Computed values

compound, symmetry, system, functional, remark, result
Ge5Si11, P1, electrons, r2SCAN+SOC, "The undoped crystal's own electrons and holes change the coefficient by 10 μV/K or more up to 10¹⁹ per cm³ at 900 K, and the second set's often at heavier doping and lower temperature too. Those values hang on the gap, and on giving electrons and holes the same relaxation time. r2SCAN usually makes a gap too narrow. HSE06 gives these bands a gap of 1.03 eV", Seebeck coefficient at 900 K (doping 1e+18 per cm³) -189 μV/K; Seebeck coefficient at 900 K (doping 1e+19 per cm³) -427 μV/K; Seebeck coefficient at 900 K (doping 1e+20 per cm³) -256 μV/K; Seebeck coefficient at 900 K (doping 1e+21 per cm³) -97 μV/K
Hg5SSe4, R3m, free holes, r2SCAN+SOC, "The undoped crystal's own electrons and holes change the coefficient by 10 μV/K or more up to 10¹⁹ per cm³ at 300 K, up to 10²⁰ at 600 K and up to 10²⁰ at 900 K, and the second set's often at heavier doping and lower temperature too. Those values, of which some even have their sign reversed, hang on the overlap, and on giving electrons and holes the same relaxation time. r2SCAN can close a real gap. HSE06 gives these bands no gap", Seebeck coefficient at 900 K (doping 1e+18 per cm³) -58 μV/K; Seebeck coefficient at 900 K (doping 1e+19 per cm³) -42 μV/K; Seebeck coefficient at 900 K (doping 1e+20 per cm³) 119 μV/K; Seebeck coefficient at 900 K (doping 1e+21 per cm³) 121 μV/K
HgCdSe2, Cm, electrons, HSE06+SOC, -, Seebeck coefficient at 900 K (doping 1e+18 per cm³) -257 μV/K; Seebeck coefficient at 900 K (doping 1e+19 per cm³) -133 μV/K
BaNpO4(OH)·H2O, P-1, free holes, HSE06+SOC, -, Seebeck coefficient at 900 K (doping 1e+18 per cm³) 772 μV/K; Seebeck coefficient at 900 K (doping 1e+19 per cm³) 574 μV/K; Seebeck coefficient at 900 K (doping 1e+20 per cm³) 376 μV/K; Seebeck coefficient at 900 K (doping 1e+21 per cm³) 178 μV/K
Ca2NCl (calcium nitride chloride), R-3m, free carriers (electrons), HSE06+SOC, -, Seebeck coefficient at 900 K (doping 1e+18 per cm³) -674 μV/K; Seebeck coefficient at 900 K (doping 1e+19 per cm³) -476 μV/K; Seebeck coefficient at 900 K (doping 1e+20 per cm³) -281 μV/K; Seebeck coefficient at 900 K (doping 1e+21 per cm³) -112 μV/K
CuInO3SSr2, P4/nmm, free carriers (electrons), r2SCAN+SOC, -, Seebeck coefficient at 900 K (doping 1e+18 per cm³) -468 μV/K; Seebeck coefficient at 900 K (doping 1e+19 per cm³) -274 μV/K; Seebeck coefficient at 900 K (doping 1e+20 per cm³) -105 μV/K
zinc-blende BP, F-43m, electrons, HSE06+SOC, -, Seebeck coefficient at 900 K (doping 1e+18 per cm³) -671 μV/K; Seebeck coefficient at 900 K (doping 1e+19 per cm³) -473 μV/K; Seebeck coefficient at 900 K (doping 1e+20 per cm³) -278 μV/K; Seebeck coefficient at 900 K (doping 1e+21 per cm³) -113 μV/K
BaS4Sc2, Pnma, free holes, r2SCAN+SOC, -, Seebeck coefficient at 900 K (doping 1e+18 per cm³) 682 μV/K; Seebeck coefficient at 900 K (doping 1e+19 per cm³) 485 μV/K; Seebeck coefficient at 900 K (doping 1e+20 per cm³) 292 μV/K; Seebeck coefficient at 900 K (doping 1e+21 per cm³) 130 μV/K
L12 TiPt3, Pm-3m, holes, r2SCAN+SOC, "The undoped crystal's own electrons and holes change the coefficient by 10 μV/K or more up to 10²¹ per cm³ at 300 K, up to 10²¹ at 600 K and up to 10²¹ at 900 K, and the second set's often at heavier doping and lower temperature too. Those values, of which some even have their sign reversed, hang on the overlap, and on giving electrons and holes the same relaxation time. HSE06 gives these bands no gap", Seebeck coefficient at 900 K (doping 1e+18 per cm³) -20 μV/K; Seebeck coefficient at 900 K (doping 1e+19 per cm³) -20 μV/K; Seebeck coefficient at 900 K (doping 1e+20 per cm³) -18 μV/K; Seebeck coefficient at 900 K (doping 1e+21 per cm³) 1 μV/K
Li2SeO4·H2O, P2_1, free holes, HSE06+SOC, "The holes are so heavy that they may hop rather than move in bands, which the calculation assumes", Seebeck coefficient at 900 K (doping 1e+18 per cm³) 910 μV/K; Seebeck coefficient at 900 K (doping 1e+19 per cm³) 712 μV/K; Seebeck coefficient at 900 K (doping 1e+20 per cm³) 514 μV/K; Seebeck coefficient at 900 K (doping 1e+21 per cm³) 316 μV/K
Ba2O3Pt, Immm, free holes, r2SCAN+SOC, "The undoped crystal's own electrons and holes change the coefficient by 10 μV/K or more up to 10¹⁸ per cm³ at 300 K, up to 10²⁰ at 600 K and up to 10²⁰ at 900 K, and the second set's often at heavier doping and lower temperature too. Those values, of which some even have their sign reversed, hang on the gap, and on giving electrons and holes the same relaxation time. r2SCAN usually makes a gap too narrow. HSE06 gives these bands a gap of 1.71 eV", Seebeck coefficient at 900 K (doping 1e+18 per cm³) -227 μV/K; Seebeck coefficient at 900 K (doping 1e+19 per cm³) -204 μV/K; Seebeck coefficient at 900 K (doping 1e+20 per cm³) 79 μV/K; Seebeck coefficient at 900 K (doping 1e+21 per cm³) 167 μV/K
Sc3AlO6, R-3, electrons, HSE06+SOC, -, Seebeck coefficient at 900 K (doping 1e+18 per cm³) -826 μV/K; Seebeck coefficient at 900 K (doping 1e+19 per cm³) -628 μV/K; Seebeck coefficient at 900 K (doping 1e+20 per cm³) -430 μV/K; Seebeck coefficient at 900 K (doping 1e+21 per cm³) -238 μV/K
AuSnY, P6_3mc, free holes, r2SCAN+SOC, "The undoped crystal's own electrons and holes change the coefficient by 10 μV/K or more up to 10²⁰ per cm³ at 300 K, up to 10²⁰ at 600 K and up to 10²⁰ at 900 K, and the second set's often at heavier doping and lower temperature too. Those values, of which some even have their sign reversed, hang on the overlap, and on giving electrons and holes the same relaxation time. r2SCAN can close a real gap. HSE06 gives these bands no gap", Seebeck coefficient at 900 K (doping 1e+18 per cm³) -18 μV/K; Seebeck coefficient at 900 K (doping 1e+19 per cm³) -18 μV/K; Seebeck coefficient at 900 K (doping 1e+20 per cm³) -10 μV/K; Seebeck coefficient at 900 K (doping 1e+21 per cm³) 27 μV/K
Bi2Ca2OSr2, I4/mmm, free holes, HSE06+SOC, -, Seebeck coefficient at 900 K (doping 1e+18 per cm³) 469 μV/K; Seebeck coefficient at 900 K (doping 1e+19 per cm³) 342 μV/K; Seebeck coefficient at 900 K (doping 1e+20 per cm³) 163 μV/K
BiCdS2Br, C2/m, electrons, r2SCAN+SOC, -, Seebeck coefficient at 900 K (doping 1e+18 per cm³) -665 μV/K; Seebeck coefficient at 900 K (doping 1e+19 per cm³) -467 μV/K; Seebeck coefficient at 900 K (doping 1e+20 per cm³) -269 μV/K; Seebeck coefficient at 900 K (doping 1e+21 per cm³) -73 μV/K
F2OTe, P2_1, free holes, HSE06+SOC, -, Seebeck coefficient at 900 K (doping 1e+18 per cm³) 762 μV/K; Seebeck coefficient at 900 K (doping 1e+19 per cm³) 564 μV/K; Seebeck coefficient at 900 K (doping 1e+20 per cm³) 366 μV/K; Seebeck coefficient at 900 K (doping 1e+21 per cm³) 174 μV/K